formula  symmetry  system  method  lattice parameter a [angstrom]  lattice constant c [angstrom]  D_calc [g/cm³]  avg. NN distance r_NN [angstrom]  smallest first-neighbour distance of selenium [angstrom]  distance from Se to its farthest first-shell neighbor [angstrom]
W3MoS2Se6  P3m1  -0.75% biaxial strain in the (0001) plane  r2SCAN+D3(BJ)  3.238  25.89  8.371  2.492  2.512  2.517